First-principles data

According to r2SCAN, Cs3YP2O8 (P21) has a m_h* (∥ b) of 35 m0. At the r2SCAN+U+rVV10 level, KLiMoCl6 (Cc) shows a m_h* (∥ b) of 4.6 m0, an effective mass of holes in a direction inclined at 6° to [10−1] of 5.2 m0 and a m* of holes at 31° from the normal to (100) of 7.0 m0. At the r2SCAN+rVV10 level, BaKI3 (Cmcm) shows a hole mass parallel to the c-axis of 1.3 m0, an effective mass of holes in the a direction of 3.3 m0 and a m_h* (∥ b) of 3.3 m0. According to r2SCAN, NaAcF4 (P4/mmm) has a valence-band hole effective mass within the ab plane of 5.4 m0 and a hole mass parallel to the c-axis of 1.9 m0. According to r2SCAN+rVV10, ThHSI (R3m) has a valence-band hole effective mass within the ab plane of 1.2 m0 and a hole mass parallel to the c-axis of 0.99 m0. According to r2SCAN+rVV10, SnCsAsBr6 (P312) has a valence-band hole effective mass within the ab plane of 17 m0 and a hole mass parallel to the c-axis of 23 m0. According to r2SCAN+rVV10, Rb2ZnPH (P21/m) has a m_h* (∥ b) of 0.75 m0, a hole mass parallel to the c-axis of 7.9 m0 and an effective hole mass m_h along the reciprocal axis a* of 23 m0. According to r2SCAN, PuCa2SrO6 (R3) has a valence-band hole effective mass within the ab plane of 44 m0 and a hole mass parallel to the c-axis of 20 m0. At the r2SCAN level, Tl4V2O7 (P-3m1) shows a valence-band hole effective mass within the ab plane of 0.56 m0 and a hole mass parallel to the c-axis of 1.3 m0. According to r2SCAN+U+rVV10, Mn2CuTl3Cl8 (P-3m1) has a valence-band hole effective mass within the ab plane of 5.3 m0. According to r2SCAN, CrAgBaSe3 (P21/m) has a m_h* (∥ b) of 0.30 m0, a m* of holes at 9° from the normal to (100) of 1.7 m0 and a hole effective mass at 9° from the c axis of 5.7 m0. At the r2SCAN+rVV10 level, ReTeSCl4 (I-4) shows a valence-band hole effective mass within the ab plane of 16 m0 and a hole mass parallel to the c-axis of 22 m0.